First-principles data

We ran r2SCAN meta-GGA on the coincidence interface of Mo(110) with Al-terminated α-Al2O3(0001) (11:4 lattice match, 7.1° rotation, strains of 2.4% and -3.9% in Al2O3) (remark: not checked against measurements; an idealized interface; the partner is strained, as a thick film wouldn't be; its electronic or magnetic state is unsure) and found that its work of cleaving inside the Mo, leaving its interfacial layer attached is 5.93 J/m^2.

We ran r2SCAN+rVV10//rev-vdW-DF2 on the reaction WOF4* + H* → WOF3* + HF* on Si-terminated tetragonal WSi2(112) (remark: the same calculation in rev-vdW-DF2 missed its lab check) and found that its activation energy relative to the separately adsorbed reactants is 1.60 eV.